{"formula": "InMnGaCl6", "sg": "P312", "case": "no spin", "xc": "mBEEF", "energy relative to the ferromagnetic start [meV per Mn atom]": 2927}
{"formula": "cubic intermetallic TiBi", "sg": "P2₁3", "case": "with the lattice vectors of ZrBi", "xc": "HSE12", "computed band gap [eV]": 0.0}
{"formula": "monoclinic aluminum gold oxide (AlAu₃O₆)", "sg": "C2/m", "xc": "DD-r²SCANH", "computed band gap [eV]": 2.3}
{"formula": "tetragonal Sr₂VInAl₂S₈", "sg": "P-42m", "xc": "PBEsol", "elastic constant C44 [GPa]": 12.32, "largest spin moment on one atom [μB]": 1.713, "Poisson's ratio (Hill average)": 0.290, "longitudinal speed of sound in a polycrystal [km/s]": 4.346, "transverse speed of sound in a polycrystal [km/s]": 2.362, "elastic Debye temperature [K]": 272.8}
{"formula": "tetragonal intermetallic MnCuCo₄Sn₂", "sg": "P4/mmm", "case": "+1.5% (001) biaxial strain", "xc": "HSE06", "remark": "doubtful: it relaxed to a cell whose proportions differ from the given one's by over 8%", "magnetic moment [μB per atom]": 1.4}
{"formula": "CaAg2CuF8", "sg": "I-4", "xc": "r²SCAN", "computed band gap [eV]": 0.0}
{"formula": "RuPd4NiSi3", "sg": "Amm2", "xc": "PBEsol", "remark": "without LO-TO splitting", "highest zone-center phonon [cm⁻¹]": 390}
{"formula": "triclinic C₆H₈B₂Te₄", "sg": "P-1", "case": "at a pressure of 1 GPa", "xc": "LDA", "hole mass (harmonic mean over directions) [m_e]": 1.132}
{"formula": "Cd4SnO5", "sg": "I4", "xc": "r²SCAN", "electron effective mass [electron masses]": 0.74}
{"formula": "trigonal intermetallic Au₃Ag₄Ni₂In₃", "sg": "P3m1", "xc": "r²SCAN", "formation energy [eV per atom]": 0.1}
{"formula": "SrCaAu2Ga2", "sg": "P-3m1", "case": "-3% uniaxial strain along [0001], other dimensions held", "xc": "r²SCAN", "energy relative to the unstrained cell [meV/atom]": 4.283, "uniaxial stress, positive in tension [GPa]": -1.812}
{"formula": "rhombohedral Ge₃Si₃C₈", "sg": "R3m", "xc": "HSE06", "computed band gap [eV]": 1.5}